Calculated properties

Crystal & Space group & Case & experimental value & Method & Remark & Result \\
\hline
TaVRu$_2$ & P4/mmm, tetragonal & - & - & DFT-PBEsol & without LO-TO splitting & highest Γ-point phonon frequency 252 cm^-1 \\
ordered Sc$_2$S$_{1.5}$Se$_{1.5}$ & - & substitutional lead on the scandium site ($\mathrm{Pb_{Sc}}$) (next to 4 S and 2 Se) in a sheet, substituted fraction x = 1/8 & - & SCAN & doubtful: it includes the strain energy of another functional's geometry & energy of substitution 4.8 eV \\
BeAl$_2$Ni$_3$ & P-3m1, trigonal & - & - & DFT-PBE & - & longitudinal wave velocity of the polycrystalline aggregate 6.376 km/s; speed of sound (shear waves, polycrystal) 3.144 km/s; Debye temperature from elastic constants 470.1 K \\
WSSe & P-3m1, trigonal & substitutional arsenic on the selenium site ($\mathrm{As_{Se}}$), substituted fraction x = 1/8 & - & r²SCAN+D3(BJ) & - & cell parameter a 3.245 Å; cell length c 12.56 Å; average distance from the dopant site to its 3 nearest neighbors 2.538 Å; relative change in mean atomic volume -0.733 % \\
MnCoB$_2$ & Pmn2$_1$, orthorhombic & - & - & SevenNet-l3i5 (machine-learned potential) & - & Hill shear modulus 103.6 GPa; Hill-averaged Young's modulus 275.6 GPa \\
TiGeO$_4$ & Pmn2$_1$, orthorhombic & - & - & MACE-MPA-0 (machine-learned potential) & - & formation energy from the elements -2.5 eV per atom \\
TiWAsP & Imm2, orthorhombic & - & - & PET-OMAD-S (machine-learned potential) & - & min. optical phonon freq. at Γ (imag. as negative) 150.7 cm^-1 \\
TiCo6Si2Ge4 & P-6m2 & - & - & PET-OMat-S (machine-learned potential) & - & cell volume per atom 13 Å³/atom \\
portlandite CaH$_2$O$_2$ & - & two-dimensional (2D) nanosheet, 3-layer-thick film & - & vdW-DF-cx & - & energy of cleavage 0.5 J/m2 \\
K$_2$TaNbO$_6$ & Pm, monoclinic & substitutional phosphorus on the oxygen site ($\mathrm{P_{O}}$) (site 5 of 6), x_P = 8.33% & - & DFT-PBE & doubtful: the moment doesn't fit the electron count, so bands are partly filled on this k-mesh & net spin magnetic moment per cell 0.881 μB; maximum local spin moment 0.774 μB \\
InGa$_2$Al$_3$As$_4$P$_2$ & P1, triclinic & - & - & PET-OMAD-S (machine-learned potential) & - & formation energy from the elements -0.4 eV per atom \\
Ta$_5$VC$_6$ & C2/m, monoclinic & - & - & PET-MAD-S 1.6 (machine-learned potential) & - & formation energy from the elements -0.7 eV per atom \\
GaS & P-6m2 & sheet, 2 layers & GaS (P63/mmc): ionisation energy 6.5 eV & HSE06@PBE & - & ionization potential (IP) 6.5 eV \\
ordered K$_{0.5}$Na$_{0.5}$F(11-20) & R-3m, rhombohedral & 7.0 Å thick film & - & DFT-PBEsol & - & nearest-neighbor distance averaged over all atoms 2.312 Å; slab thickness between the outermost nuclei 5.648 Å; shortest interatomic distance d$_{min}$ 2.203 Å \\
β-GaAlO$_3$(1 0 0) & - & 11.7 Å thick film & - & DFT-PBEsol & - & electron affinity χ 3.7 eV \\
CdHgSSe & R3m & - & - & DFT-PBEsol & - & cell parameter a 4.236 Å; cell length c 20.74 Å \\
B20 NiSi & P213 & (110) surface, 9.5 Å film & - & DFT-PBE & - & density of states at the Fermi level 0.389 states/eV per atom \\
fcc Au(1 1 1) & - & 11.8 Å thick film & Au (fcc, Fm-3m): mean surface energy 1.4 J/m² (solid surface tension) & PET-MAD-S 1.6 (machine-learned potential) & - & surface energy γ 0.8 J/m2 \\
HfSSe & P3m1, trigonal & two-dimensional (2D) nanosheet, 5-layer-thick film & - & DFT (LDA) & - & energy of cleavage 0.3 J/m2 \\
Y$_7$ScIn$_4$N$_{12}$ & I4/mmm, tetragonal & - & - & r²SCAN+rVV10 & - & hole effective mass (harmonic mean over directions) 0.361 m₀; alloy formation enthalpy from the P4/mmm parent compounds Sc$_2$InN$_3$ and Y$_2$InN$_3$ 16.30 meV atom⁻¹ \\
Mg$_2$CdZnO$_4$(11-20) & R-3m, rhombohedral & 7.7 Å thick film & - & PBE+D3(BJ) & doubtful: it includes the strain energy of another functional's geometry & surface energy γ 2.0 J/m2 \\
Ti2AlN & P63/mmc & (11-20) surface, 6.0 Å film & - & DFT (LDA) & doubtful: it includes the strain energy of another functional's geometry & surface energy γ 2.6 J/m2 \\
C15 SrPt$_2$ & - & neutral strontium vacancy ($\mathrm{V_{Sr}}$), periodic cell with 24 atoms & - & TPSS & - & density of states within about 0.4 eV of the Fermi energy 0.509 states/eV per atom \\
Pt$_3$Te$_2$ & I4/mmm, tetragonal & - & - & PW91 & - & calculated E$_g$ 0.0 eV \\
SbAs$_7$S$_{12}$ & Pm, monoclinic & - & - & PET-MAD-S 1.6+D3(BJ) (machine-learned potential) & - & formation energy from the elements -0.2 eV per atom \\
GeSnO4 & Cmmm & Sb substituting for Ge, 1 in 4 & - & r²SCAN+D3(BJ)-ATM & - & energy of substitution 1.8 eV \\
Al4SiO8 & C2/m & - & - & DFT-PBE & - & average electron effective mass 0.39 m₀ \\
WO2Br2 & Pmma & sheet, 2 layers & - & rev-vdW-DF2 & - & ionization potential (IP) 6.9 eV \\
HfZr$_2$TiSi$_4$ & Pm, monoclinic & neutral hafnium vacancy ($\mathrm{V_{Hf}}$), periodic cell with 32 atoms & - & DFT-PBEsol & - & density of states within about 0.4 eV of the Fermi energy 0.417 states/eV per atom \\
TiMoN$_2$ & - & (10-10)-cut slab, thickness ~7 Å, C replacing the outermost N atoms & - & DFT-PBEsol & - & work function Φ 4.5 eV \\
ordered ZnSe$_{0.5}$Te$_{0.5}$(11-20) & P3m1, trigonal & 6.2 Å thick film & - & PBE+D3 & - & ionization potential (IP) 5.6 eV \\
RuCuBC & Amm2 & - & - & rev-vdW-DF2 & - & density of states within about 0.2 eV of the Fermi energy 0.450 states/eV per atom; average Fermi velocity 3.510 10⁵ m/s \\